Simulation summary

compound	space group	case	theory	remark	result
TiRhBi	F-43m, cubic	-	PBEsol	-	enthalpy of formation -0.52 eV per atom
LiGaSTe	Cc, monoclinic	-	MACE-MPA-0+D3(BJ) (machine-learned potential)	without LO-TO splitting	highest phonon wavenumber at q = 0 (without LO–TO splitting) 405 cm^-1
MgV2O6	C2/m	-3.6% uniaxial strain along [100]	GW (G0W0@HSE06)	doubtful: a label or description may not fit the structure that was computed	theoretical smallest direct gap 5.376 eV
SnSi4Ge2C	Pm, monoclinic	+2% biaxial strain in (001), no Poisson relaxation	r2SCAN	-	frequency of the lowest Γ-point optical mode (negative values denote imaginary frequencies) 68.08 cm^-1
InAl4P4Sb	R3m	-	r²SCANh	-	cell volume per atom 23.0 Å³ per atom
RuRh2Al3	P4/mmm, tetragonal	-	r2SCAN	-	ρab (phonon-limited, 300 K) 5.472 μΩ·cm; c-axis resistivity due to electron-phonon scattering at 300 K 4.641 μΩ·cm; electron-phonon coupling parameter 0.154; mean free path of electrons at 300 K 36.94 nm
Pd4AgAu3	R-3m, rhombohedral	-	RPA@r²SCAN	-	enthalpy of formation -0.09 eV per atom
ordered Hf0.25Ti0.75S2	R-3m, rhombohedral	-	r2SCAN	-	cell volume per atom 20.5 Å³ per atom
CsCuAlF6	C2	-	HSE06	-	cell volume per atom 17.1 Å³ per atom
BaSc2Y	P4/mmm, tetragonal	-	PBEsol	-	cell volume per atom 31.7 Å³ per atom
calcium peroxide	C2/c, monoclinic	+2% strain applied along the [010] axis	r2SCAN	without LO-TO splitting	highest phonon wavenumber at q = 0 (without LO–TO splitting) 891 cm^-1
Cs2TaBiO6	Fm-3m	-	LDA	-	DOS within ~0.2 eV of EF 0.490 states/eV per atom